[r²SCAN+rVV10] free-standing wurtzite (P6_3mc) GaN(10-10) slab with 6 cation layers, 2×1 supercell, 2 HF adsorbed on each surface per 33 Å² cell (remark: the same calculation in HSE06 missed its lab check; sensitive to the arrangement of H; the k-mesh can miss a band edge): ionization energy (IE) from the bulk VBM to the mean vacuum level of the two faces = 7.97 eV
[one-shot HSE06 on r²SCAN+rVV10 orbitals and geometries] a free-standing (112) film of 16 cation layers cut from tetragonal (P42/nmc) HfO2, indexed on a 3.6 × 3.6 × 5.2 Å cell, bare, held to its symmetry (remark: not checked against measurements; keeps its phase only while its symmetry is held; the k-mesh can miss a band edge): mean ionization potential (IP) of the top and bottom surfaces = 6.36 eV, χ (mean of both faces) = 1.24 eV, theoretical band-gap energy (counting any surface states) = 5.13 eV
[one-shot HSE06 on r²SCAN+rVV10 orbitals and geometries] freestanding ZrO2 membrane with (011) faces and 8 cation layers, derived from the polar oIII polymorph (Pca2_1), polar c axis, 1 O²⁻ moved from the negative face to the positive face per 1×2 surface supercell of 76 Å² (remark: not checked against measurements; the k-mesh can miss a band edge): IE (positive polar face) = 6.41 eV, IP on the negative side of the polarization = 6.64 eV, electron affinity of the positive polar surface = 1.97 eV, EA of the negatively polarized surface = 2.19 eV, theoretical band-gap energy (counting any surface states) = 4.45 eV
[r²SCAN+rVV10] (001)-oriented freestanding β-Ga2O3 (C2/m) film 6 cation layers thick, planes indexed in a 12.2 × 3.0 × 5.8 Å lattice, (2×1) surface mesh, loading of 2 HCl/37 Å² on each face (remark: not checked against measurements; sensitive to the arrangement of H; the k-mesh can miss a band edge): mean ionization potential (IP) of the top and bottom surfaces = 6.73 eV, χ (mean of both faces) = 4.86 eV, theoretical band-gap energy (counting any surface states) = 1.87 eV
[r²SCAN+rVV10] freestanding HfO2 membrane with (001) faces and 6 cation layers, derived from the polar oIII polymorph (Pca2_1), polar axis c, 1×2 cell, with 2 × (OH⁻ added on the positive face and H⁺ added on the negative face), doped with 1 La for Hf and 1 interstitial H per 52 Å² cell, dopants in the middle layers (remark: not checked against measurements; sensitive to the arrangement of H; the k-mesh can miss a band edge): IE (positive polar face) = 6.91 eV, IP on the negative side of the polarization = 6.99 eV, electron affinity of the positive polar surface = 2.61 eV, EA of the negatively polarized surface = 2.69 eV, theoretical band-gap energy (counting any surface states) = 4.30 eV
[r²SCAN+rVV10] a free-standing (111) film of 5 cation layers cut from polar orthorhombic (Pca21) Hf0.5Zr0.5O2, polar axis c, Hf and Zr in alternate planes, with 1 × (3 O replaced by 2 N) on each face per 45 Å² cell (remark: the same calculation in HSE06 missed its lab check; the k-mesh can miss a band edge): ionization energy from the bulk VBM at the positive polar surface = 5.91 eV, IP (bulk VBM, P⁻ surface) = 7.20 eV
[r²SCAN+rVV10] a free-standing (101) film of 5 cation layers cut from rutile (P42/mnm) TiO2, bare (remark: not checked against measurements; the k-mesh can miss a band edge): mean ionization potential (IP) of the top and bottom surfaces = 6.91 eV, χ (mean of both faces) = 4.54 eV, theoretical band-gap energy (counting any surface states) = 2.37 eV
[r²SCAN+rVV10] freestanding rutile-type SnO2 (P42/mnm) nanosheet with (100) faces and a thickness of 6 cation layers, 2×1 supercell, 2 HCl adsorbed on each surface per 30 Å² cell (remark: not checked against measurements; sensitive to the arrangement of H; the k-mesh can miss a band edge): mean ionization potential (IP) of the top and bottom surfaces = 7.35 eV, χ (mean of both faces) = 6.15 eV, theoretical band-gap energy (counting any surface states) = 1.20 eV